{"compound": "InGa2Al3N6", "space_group": "Cm", "system": "+4.5% shear strain between [010] and [100]", "method": "PBE", "mean distance to the nearest neighbour [Å]": 1.936, "shortest distance from In to its first shell of neighbours [Å]": 2.100, "longest distance from In to its first shell of neighbours [Å]": 2.152}
{"compound": "GeSi3", "space_group": "P2/m", "method": "GFN1-xTB (tight binding)", "lowest optical phonon at the zone centre (negative if imaginary) [cm⁻¹]": 67.77}
{"compound": "AlB2N3", "space_group": "Cmcm", "method": "r2SCAN+rVV10", "lattice constant a [Å]": 2.659, "lattice constant b [Å]": 14.38, "lattice constant c [Å]": 5.867, "density [g/cm³]": 2.684, "mean distance to the nearest neighbour [Å]": 1.501}
{"compound": "ordered KLi4Ta0.5Nb0.5O5", "space_group": "P1", "method": "HSE06", "calculated smallest direct gap [eV]": 5.741}
{"compound": "CeLaCu4", "space_group": "F-43m", "method": "PBEsol", "density [g/cm³]": 8.698, "mean distance to the nearest neighbour [Å]": 2.766, "lattice constant a [Å]": 7.412, "mean distance from the Cu site to its 6 nearest neighbours [Å]": 2.620}
{"compound": "ordered Ga0.8In0.2N", "space_group": "R-3m", "system": "-1% biaxial strain in the (0001) plane", "method": "PBEsol", "lattice constant a [Å]": 3.014, "lattice constant c [Å]": 37.58, "density [g/cm³]": 7.813, "mean distance to the nearest neighbour [Å]": 2.127, "shortest distance from N to its first shell of neighbours [Å]": 2.101, "longest distance from N to its first shell of neighbours [Å]": 2.261}
{"compound": "ordered WS0.5Se1.5", "space_group": "P3m1", "system": "-0.75% biaxial strain in the (0001) plane", "method": "GW (G0W0@PBE)", "remark": "doubtful", "calculated smallest direct gap [eV]": 1.879}
{"compound": "MnSe", "space_group": "P63/mmc", "method": "LDA", "remark": "not the ground state", "net moment [μB/atom]": 1.41}